initially clean NiSi(010) (Pnma setting, b the shortest axis) after adsorption of 3.5 S/nm² (1.13 nm² cell) was studied in r²SCAN+rVV10 (remark: a rebuilt layer, which a real surface needn't reach; from a provisional projection; the starting surface has a lower form), where its mean ICOHP of the intact back bonds to Si before the modification (surface Ni bonded to 1 S of the added atoms) equals -2.15 eV and its mean ICOHP of the intact back bonds to Si after the modification (surface Ni bonded to 1 S of the added atoms) equals -2.18 eV.